Calculated properties

| compound | symmetry | functional | density of states within about 0.4 eV of the Fermi level [states/eV per atom] |
|---|---|---|---|
| GaMo4GeC2 | P-6m2 | r²SCAN+SOC | 0.548 |